Crystal; Case; Method; Remark; Shortest adsorbate-surface F(ads)···S(surf) contact (non-bonded) [Å]; Largest change in d(Mo–F) from the free to the adsorbed molecule [Å]
MoF6 adsorption complex on an isolated two-dimensional MoS2 single layer; 0.72 intact molecules per nm²; r²SCAN+rVV10; the gap nearly closes, so it's sensitive to the cell and method; 3.23; 0.007